DFT results

Crystal, Space group, Functional, GH [GPa], Hill-averaged Young's modulus [GPa], Single-crystal elastic constant C11 [GPa], Single-crystal elastic constant C12 [GPa], Single-crystal elastic constant C13 [GPa], Single-crystal elastic constant C33 [GPa]
Ca₃AuSn₃Ge₂, "P-62m, no. 189", PET-OMAD-S (machine-learned potential), 20.88, 55.59, 84.22, 49.06, 33.86, 92.06